First-principles data

When V2PbGe in Pmmm, #47 is calculated with PET-OMat-S (machine-learned potential), the lowest q = 0 optical phonon frequency ν_opt (minus sign if imaginary) is -115.5 cm-1. When LaY2LuO6 in P3m1 is calculated with MACE-MPA-0 (machine-learned potential), the lowest q = 0 optical phonon frequency ν_opt (minus sign if imaginary) is 61.61 cm-1. We ran PBEsol on Mg2CdZnS4 in R-3m, #166 and found that its lowest q = 0 optical phonon frequency ν_opt (minus sign if imaginary) is 70.51 cm-1, its average high-frequency dielectric constant is 7.121 and its directionally averaged long-wavelength refractive index is 2.669. When InGaS2 in R3m (on the lattice of InGaSe2) is calculated with PBE+D3(BJ), the lowest q = 0 optical phonon frequency ν_opt (minus sign if imaginary) is 54.55 cm-1. When HfTiS4 in P-4m2, #115 is calculated with PBE, the lowest q = 0 optical phonon frequency ν_opt (minus sign if imaginary) is -117.9 cm-1. When Zn2TiMnO6 in P4/mmm is calculated with SevenNet-l3i5 (machine-learned potential), the lowest q = 0 optical phonon frequency ν_opt (minus sign if imaginary) is -250.1 cm-1. When α-Ga2O3 in R-3c is calculated with PBEsol, the lowest q = 0 optical phonon frequency ν_opt (minus sign if imaginary) is 150.9 cm-1. When ZrSi in Cmmm is calculated with PBE, the lowest q = 0 optical phonon frequency ν_opt (minus sign if imaginary) is 104.3 cm-1.